With PBEsol ΔSCF on r2SCAN+rVV10 geometries, we obtain for a surface N atom (bonded to 5 Ti, and to W of the adsorbate; level with the adsorbate-free surface's top heavy atom) beside the adsorbed product of the step WF6 → WF5* + F* on bare TiN(100) surface (coverage 0.86 per nm²) (remark: its lab check passed, but had no case like this; the program warned about the relaxation's electronic state; the product may have lower forms) a N 1s binding energy (referenced to the Fermi level, calibrated to one measured line) of 398.05 eV and a binding energy offset of the nitrogen 1s photoemission peak from the substrate's own peak of 0.62 eV.
Calculations on an N atom (in C6H18N3Zr; bonded to 2 C and Zr; accepting an H bond from O; one of 3 alike) of the adsorbed product of the step O-H* + Zr(NMe2)4 → O-Zr(NMe2)3* + HNMe2 on hexagonal La2O3(0001) hydroxylated to 10.0 OH groups/nm² (coverage 0.83 per nm²) with r2SCAN ΔSCF on r2SCAN+rVV10 geometries (remark: its lab check passed, but had no case like this; one of several forms of this termination; the surface is metastable, as it has a lower form; the product may have lower forms; a little less sure, as it converged slowly) yield a binding energy Eb of the nitrogen 1s level with respect to the vacuum level of the surface without adsorbates (calibrated to one measured line) of 400.93 eV.
With r2SCAN ΔSCF on r2SCAN+rVV10 geometries, we obtain for an N atom (in a molecule with no bond to the surface; bonded to 2 H and N) of intact adsorbed N2H4 on α-cristobalite SiO2(101) with 2.4 OSiMe3 and 2.4 OH per nm² (coverage 0.61 per nm²) (remark: its lab check passed, but had no case like this; one of several forms of this termination) a binding energy Eb of the nitrogen 1s level with respect to the vacuum level of the surface without adsorbates (calibrated to one measured line) of 404.66 eV.
With PBEsol ΔSCF on r2SCAN+rVV10 geometries, we obtain for an N atom (bonded to 2 C and Hf, and to Hf of the surface; one of 2 alike) of intact adsorbed Hf(NMe2)4 on fluorinated monoclinic HfO2(001) surface with 7.6 bridging F atoms per nm² (coverage 0.95 per nm²) (remark: its lab check passed, but had no case like this; one of several forms of this termination; the surface is metastable, as it has a lower form) a binding energy Eb of the nitrogen 1s level with respect to the vacuum level of the surface without adsorbates (calibrated to one measured line) of 403.71 eV.
With LAK ΔSCF on r2SCAN geometries, we obtain for an N atom (bonded to 6 Ta at 2.17 to 2.30 Å; 3.1 Å from the defect's centre; 2.2 Å into the electrode from the electrode's other outer plane) at an N vacancy (4.4 Å into the electrode from the electrode's outer plane) in a stack of metal-insulator-metal stack (amorphous HfO2, TaN(001) electrodes, O excess of 4.8 atoms/nm²) (remark: atoms' shifts narrowly missed their lab check; one small model of the interface; the stack has a lower, rebuilt form) a N 1s BE (vs. EF, calibrated to one measured line) of 398.03 eV and a N 1s BE shift vs. the mean BE inside the defect-free electrode of 0.06 eV.
Calculations on an N atom (bonded to 2 H and C, and to W of the surface) of intact adsorbed BuNH2 on bare W(110) slab (coverage 0.88 per nm²) with RPBE ΔSCF on r2SCAN+rVV10 geometries (remark: its lab check passed, but had no case like this) yield a N 1s binding energy (referenced to the Fermi level, calibrated to one measured line) of 400.01 eV.
With RPBE ΔSCF on r2SCAN+rVV10 geometries, we obtain for an N atom (bonded to 2 H and C, and to Mo of the surface) of intact adsorbed tBuNH2 on bare Mo(110) slab (coverage 0.89 per nm²) (remark: its lab check passed, but had no case like this) a N 1s binding energy (referenced to the Fermi level, calibrated to one measured line) of 399.73 eV.
Calculations on an N atom (bonded to 2 C and Si) of intact adsorbed SiH2(NEt2)2 on amorphous InGaZnO4 with 6.9 OH per nm² (coverage 0.43 per nm²) with HSE06 ΔSCF on r2SCAN+rVV10 geometries (remark: its lab check passed, but had no case like this; one small patch, and a learned potential made the glass; the surface is metastable, as it has a lower form; at best metastable, as a reacted form is lower; a bond of the surface opens) yield a binding energy Eb of the nitrogen 1s level with respect to the vacuum level of the surface without adsorbates (calibrated to one measured line) of 402.53 eV.
With PBEsol ΔSCF on r2SCAN+rVV10 geometries, we obtain for a surface N atom (bonded to 2 Si, and to Zr of the adsorbate; level with the adsorbate-free surface's top heavy atom; one of 2 alike) beside reacted ZrCl4 (split into Cl2Zr (on N and Si) and 2 × Cl (on Si)) on bare (10-10)-oriented β-Si3N4 surface (coverage 0.76 per nm²) (remark: its lab check passed, but had no case like this; other products may be lower) a binding energy Eb of the nitrogen 1s level with respect to the vacuum level of the surface without adsorbates (calibrated to one measured line) of 403.29 eV and a binding energy offset of the nitrogen 1s photoemission peak from the substrate's own peak of -0.37 eV.
Calculations on a surface N atom (bonded to 3 Al, and to Hf of the adsorbate; 0.2 Å above the adsorbate-free surface's top heavy atom) beside reacted Hf(NEtMe)4 (split into C9H24HfN3 (on Al and N) and C3H8N (on Al)) on bare AlN(10-10) surface (coverage 0.59 per nm²) with HSE06 ΔSCF on r2SCAN+rVV10 geometries (remark: its lab check passed, but had no case like this; other products may be lower) yield a binding energy Eb of the nitrogen 1s level with respect to the vacuum level of the surface without adsorbates (calibrated to one measured line) of 401.24 eV and a binding energy offset of the nitrogen 1s photoemission peak from the substrate's own peak of 0.12 eV.
Calculations on an N atom (bonded to 2 C, and to Al of the surface; one of 2 alike) of intact adsorbed Sn(NMe2)4 on bare Al(111) slab (coverage 0.91 per nm²) with r2SCAN ΔSCF on r2SCAN+rVV10 geometries (remark: its lab check passed, but had no case like this; partly dissociated, with a bond stretched by over 18%; at best metastable, as a reacted form is lower) yield a N 1s binding energy (referenced to the Fermi level, calibrated to one measured line) of 397.98 eV.
With LAK ΔSCF on r2SCAN geometries, we obtain for an added N atom (bonded to 2 Hf at 2.01 to 2.08 Å and 2 Zr at 2.07 to 2.40 Å; 4.0 Å into the orthorhombic Hf0.5Zr0.5O2 from the electrode's outer plane that the polarization points towards) at N on O's site (4.0 Å into the orthorhombic Hf0.5Zr0.5O2 from the electrode's outer plane that the polarization points towards) in a stack of orthorhombic Hf0.5Zr0.5O2 between TiN(111) electrodes with 5.6 more O per nm² (remark: atoms' shifts narrowly missed their lab check; one small model of the interface; the oxide has a head-to-head domain wall) a N 1s BE (vs. EF, calibrated to one measured line) of 396.66 eV and a N 1s BE shift vs. the mean BE inside the defect-free electrode of -0.24 eV.
Calculations on a surface N atom (bonded to 2 H and Si, and to Al of the adsorbate; donating an H bond to N; level with the adsorbate-free surface's top heavy atom) beside intact adsorbed AlMe2(OiPr) on (NH2 + H)/Si(100)-(2×1) (one pair per dimer, all NH2 on one side of the row) (coverage 0.85 per nm²) with HSE06 ΔSCF on r2SCAN+rVV10 geometries (remark: its lab check passed, but had no case like this) yield a binding energy Eb of the nitrogen 1s level with respect to the vacuum level of the surface without adsorbates (calibrated to one measured line) of 403.38 eV.
Calculations on an N atom (bonded to 2 C and W, and to Mg of the surface; one of 2 alike) of intact adsorbed W(NtBu)2(NMe2)2 on bare MgO(100) surface (coverage 0.57 per nm²) with PBEsol ΔSCF on r2SCAN+rVV10 geometries (remark: its lab check passed, but had no case like this) yield a binding energy Eb of the nitrogen 1s level with respect to the vacuum level of the surface without adsorbates (calibrated to one measured line) of 402.57 eV.
With r2SCAN ΔSCF on r2SCAN+rVV10 geometries, we obtain for an N atom (bonded to N, and to Co of the surface) of intact adsorbed N2 on bare Co(0001) (coverage 1.19 per nm²) a N 1s binding energy (referenced to the Fermi level, calibrated to one measured line) of 400.11 eV.
Calculations on an N atom (in C6H18N3Ti; bonded to 2 C and Ti; accepting an H bond from O; one of 3 alike) of the adsorbed product of the step O-H* + Ti(NMe2)4 → O-Ti(NMe2)3* + HNMe2 on Ge(100)-(2×1), with one OH and one H on each dimer, and every OH on the same side of the row (coverage 0.78 per nm²) with PBEsol ΔSCF on r2SCAN+rVV10 geometries (remark: its lab check passed, but had no case like this; the product may have lower forms) yield a binding energy Eb of the nitrogen 1s level with respect to the vacuum level of the surface without adsorbates (calibrated to one measured line) of 402.61 eV.
Calculations on an N atom (in a molecule with no bond to the surface; bonded to 2 C and Si; accepting an H bond from O) of intact adsorbed SiMe3(NMe2) on hydroxyl-covered (0001) face of alpha-Al2O3 bearing 15.3 bridged OH groups per square nanometre (coverage 0.73 per nm²) with r2SCAN ΔSCF on r2SCAN+rVV10 geometries (remark: its lab check passed, but had no case like this) yield a binding energy Eb of the nitrogen 1s level with respect to the vacuum level of the surface without adsorbates (calibrated to one measured line) of 403.23 eV.
With r2SCAN ΔSCF on r2SCAN+rVV10 geometries, we obtain for an N atom (in C6H16HfN2; bonded to 2 C and Hf, and to Zr of the surface) of the adsorbed product of the step O-H* + O-Hf(NEtMe)3* → (O)2Hf(NEtMe)2* + HNEtMe (earlier: Hf(NEtMe)4 binds at O-H and loses NEtMe as HNEtMe) on hydroxylated monoclinic ZrO2(001), with 7.5 bridging OH per nm² (coverage 0.93 per nm²) (remark: its lab check passed, but had no case like this; the product may have lower forms) a binding energy Eb of the nitrogen 1s level with respect to the vacuum level of the surface without adsorbates (calibrated to one measured line) of 402.67 eV.